Calculated properties

the gas-phase dissociative ionization e⁻ + AlMe2Et → AlMe2 + C2H5⁺ + 2 e⁻ was studied in PBE0-D3(BJ)//ωB97X-D3(BJ) (remark: not checked against measurements), where its thermochemical threshold energy at 0 K equals 11.26 eV.